Calculated properties

crystal; symmetry; case; method; remark; result
KIn₂ClBr₂; I4/mmm; -; PBEsol; without LO-TO splitting; ω_max(Γ) 130 cm-1
Tl3BO3; P63/m; Si substituting for B, 1 in 4; PBEsol; -; ΔE_sub 1.2 eV
TiNi₂Ga; P4/mmm; (1 1 0) slab, 4.3 Å thick layer; r2SCAN; -; specific surface energy 1.3 J/m²
Sr₂MgS₂I₂; I4/mmm; -; PBEsol; -; atomic volume 29 Å³ per atom
Y₃PdAg₂; P4/mmm; -; r2SCAN; -; "unit-cell edge length a 3.565 Å; lattice parameter c 10.86 Å; D_calc 7.087 g/cm^3; nearest-neighbor distance averaged over all atoms 3.084 Å; minimum distance between any two atoms 3.047 Å"
TaPt₅; C2/m; (1 1 0) slab, 14.1 Å thick layer; r2SCAN+SOC; -; WF 5.3 eV
MgTe; R3̄m; As(Te) center, sublattice concentration 1/14; MS-B86bl; -; "net μ_spin per cell 0.998 Bohr magnetons; maximum atom-resolved spin moment 0.272 Bohr magnetons"
LaCuAlSi₂; I4̄m2; -; PET-OMat-S (machine-learned potential); -; lowest q = 0 optical phonon frequency ν_opt (minus sign if imaginary) 67.16 cm-1